{"formula": "As2BiCsZn4", "sg": "P4/mmm", "case": "+1% [001] uniaxial strain", "xc": "DFT-HSE06", "volume [Å³/atom]": 26.1}
{"formula": "CuGaLaNi", "sg": "R3m", "xc": "MACE-MPA-0 (machine-learned potential)", "volume [Å³/atom]": 19.1}
{"formula": "Au2AgZn", "sg": "P4/mmm", "case": "at 12 GPa", "xc": "DFT-r2SCAN", "volume [Å³/atom]": 15.3}
{"formula": "CdZn2Ga", "sg": "P4/mmm", "xc": "r2SCAN+SOC", "volume [Å³/atom]": 17.7}
{"formula": "Ca2Cu4Te3Se", "sg": "Cm", "case": "at 6 GPa", "xc": "SevenNet-l3i5 (machine-learned potential)", "volume [Å³/atom]": 21.1}
{"formula": "SSn2Te3", "sg": "Cm", "xc": "HSE06+D3(BJ)", "volume [Å³/atom]": 32.8}
{"formula": "AuIn2Zn", "sg": "P63/mmc", "xc": "PET-OMAD-S (machine-learned potential)", "volume [Å³/atom]": 21.6}
{"formula": "Cu3Ge2Sc3Si", "sg": "P-62m", "xc": "r2SCAN+D3(BJ)", "volume [Å³/atom]": 15.5}